First-principles data

At the r²SCAN shifted to the HSE06 gap level, Cs2KIn3F12 (#166) shows a refractive index in the long-wavelength limit of 1.44, an optical dielectric constant of 2.08, a refractive index n (λ = 589 nm) of 1.45, an optical birefringence (λ → ∞) of 0.018, a Δn at 589 nm of 0.020 and an Abbe number (νd) of 77.
According to r²SCAN+rVV10 shifted to the HSE06 gap, Co(BC4N4)2·2H2O (C2) has a refractive index in the long-wavelength limit of 1.56, an optical dielectric constant of 2.44, a refractive index n (λ = 589 nm) of 1.58, an optical birefringence (λ → ∞) of 0.024, a Δn at 589 nm of 0.026 and an Abbe number (νd) of 59.